According to HSE06, InAuHf (F-43m) (under biaxial strain of +2% in the (001) plane, other dimensions fixed) has a calculated smallest direct gap of 1.090 eV.
At the BLYP level, TiTaSi2C4 (P3m1) shows a density of states within about 0.2 eV of the Fermi level of 0.316 states/eV per atom.
At the rVV10 level, ordered Sb2Te0.75S2.25 (Pm) shows a mean electron mass of 0.32 m_e.
According to PBEsol, AlGa3In2Sb6 (Pmm2) has a shear modulus (Hill average) of 25.82 GPa, a Young's modulus (Hill average) of 65.66 GPa, a Poisson's ratio (Hill average) of 0.272, a Vickers hardness (empirical estimate) of 3.898 GPa, a longitudinal speed of sound in a polycrystal of 3.904 km/s and a transverse speed of sound in a polycrystal of 2.185 km/s.